{"compound": "As1 Ba4 I5", "space_group": "Immm", "method": "r2SCAN", "remark": "doubtful", "hole conductivity effective mass (directional harmonic mean) [m_0]": 2.884}
{"compound": "Cd1 Sn4 Te5", "space_group": "I4/mmm", "method": "PET-MAD-S 1.6 (machine-learned potential)", "formation enthalpy [eV/atom]": -0.3}
{"compound": "MgAl2Te4", "space_group": "I422", "system": "at 4 GPa", "method": "HSEsol", "computed energy gap [eV]": 0.3}
{"compound": "CdAl2O4 (cadmium aluminum oxide)", "space_group": "Imma", "method": "PBEsol", "volume [A^3/atom]": 11}